Calculated properties

At the r²SCAN level, Fe₂Ir₂Ni₃ (space group C2/m) shows a field gradient Vzz (Fe) of -1.58 ×10²¹ V/m² and a field gradient's asymmetry (Fe) of 0.36.